DFT results

Within PBEsol, tetragonal Y4RuNi3 (P4/mmm, #123) is found to have a mean atomic volume of 18.6 Å^3/atom.
monoclinic Ag2PbBr4 (C2/m, #12) was studied in r2SCAN, where its computed lowest direct band-gap energy E_dir equals 2.968 eV.
Within r²SCAN+D3(BJ), 1T-tantalum diselenide (uniaxial ε_[11-20] = +1.6%, ε⊥ = 0) is found to have a lowest zone-center optical phonon frequency (negative if imaginary) of 150.7 cm-1.
monoclinic Cs2AcLaSe4 (P2/m, #10) was studied in HSE06, where its mean bond length at the Se site for 3-fold coordination equals 3.090 angstrom.